the study of a defect in DD-RSH-CAM (with r2SCAN's lattice and size correction) gives interstitial H in ScInO3 (space group R-3) an EC − ED of interstitial hydrogen (DD-RSH-CAM) of 0.90 eV, an EA − E_VBM of the defect (DD-RSH-CAM) of 5.06 eV, a DD-RSH-CAM depth of the defect's deepest level from the nearer band edge of 0.90 eV and a DD-RSH-CAM defect formation energy of the +1 hydrogen interstitial at the valence band edge (relative to gaseous H2) of -2.91 eV.

the study of a defect in DD-RSH-CAM (with r2SCAN's lattice and size correction) gives the H interstitial in Li3Cd2NbO6 (space group Fddd) an EC − ED of interstitial hydrogen (DD-RSH-CAM) of 1.39 eV, an EA − E_VBM of the defect (DD-RSH-CAM) of 4.27 eV, a DD-RSH-CAM depth of the defect's deepest level from the nearer band edge of 1.39 eV and a DD-RSH-CAM defect formation energy of the +1 hydrogen interstitial at the valence band edge (relative to gaseous H2) of -2.81 eV.

the study of a defect in DD-RSH-CAM (with r2SCAN's lattice and size correction) predicts that the H interstitial in Na5SiO3N (space group P2_1/m) has an EC − ED of interstitial hydrogen (DD-RSH-CAM) of 1.00 eV, an EA − E_VBM of the defect (DD-RSH-CAM) of 3.55 eV, a DD-RSH-CAM depth of the defect's deepest level from the nearer band edge of 1.00 eV and a DD-RSH-CAM defect formation energy of the +1 hydrogen interstitial at the valence band edge (relative to gaseous H2) of -2.71 eV.

the study of a defect in DD-RSH-CAM (with r2SCAN's lattice and size correction) gives the H interstitial in InAlO3 (space group R3c) an EC − ED of interstitial hydrogen (DD-RSH-CAM) of 0.24 eV, an EA − E_VBM of the defect (DD-RSH-CAM) of 5.32 eV, a DD-RSH-CAM depth of the defect's deepest level from the nearer band edge of 0.24 eV and a DD-RSH-CAM defect formation energy of the +1 hydrogen interstitial at the valence band edge (relative to gaseous H2) of -2.72 eV.

the study of a defect in DD-RSH-CAM (with r2SCAN+rVV10's lattice and size correction) predicts that the H interstitial in Li2Mg5In2O9 (space group Cm) has an EC − ED of interstitial hydrogen (DD-RSH-CAM) of 0.25 eV, an EA − E_VBM of the defect (DD-RSH-CAM) of 6.00 eV, a DD-RSH-CAM depth of the defect's deepest level from the nearer band edge of 0.25 eV and a DD-RSH-CAM defect formation energy of the +1 hydrogen interstitial at the valence band edge (relative to gaseous H2) of -3.20 eV.

the study of a defect in DD-RSH-CAM (on r2SCAN+rVV10's structures) gives the H interstitial in YGaO3 (space group Pnma) an EC − ED of interstitial hydrogen (DD-RSH-CAM) of 1.07 eV, an EA − E_VBM of the defect (DD-RSH-CAM) of 4.99 eV and a DD-RSH-CAM depth of the defect's deepest level from the nearer band edge of 1.07 eV.

the study of a defect in DD-RSH-CAM (with r2SCAN+rVV10's lattice and size correction) gives the H interstitial in BiIn2O2F5 (space group Cmc2_1) an EC − ED of interstitial hydrogen (DD-RSH-CAM) of 0.58 eV, an EA − E_VBM of the defect (DD-RSH-CAM) of 4.58 eV, a DD-RSH-CAM depth of the defect's deepest level from the nearer band edge of 0.58 eV and a DD-RSH-CAM defect formation energy of the +1 hydrogen interstitial at the valence band edge (relative to gaseous H2) of -3.31 eV.

the study of a defect in DD-RSH-CAM (with r2SCAN+rVV10's lattice and size correction) gives interstitial H in Sn3O4F4 (space group P-4m2) an EC − ED of interstitial hydrogen (DD-RSH-CAM) of 0.21 eV, a DD-RSH-CAM depth of the defect's deepest level from the nearer band edge of 0.21 eV and a DD-RSH-CAM defect formation energy of the +1 hydrogen interstitial at the valence band edge (relative to gaseous H2) of -4.31 eV.

the study of a defect in DD-RSH-CAM (with r2SCAN's lattice and size correction) predicts that the H interstitial in Li9WN5 (space group I-4) has an EC − ED of interstitial hydrogen (DD-RSH-CAM) of 1.36 eV, an EA − E_VBM of the defect (DD-RSH-CAM) of 3.41 eV, a DD-RSH-CAM depth of the defect's deepest level from the nearer band edge of 1.36 eV and a DD-RSH-CAM defect formation energy of the +1 hydrogen interstitial at the valence band edge (relative to gaseous H2) of -2.42 eV.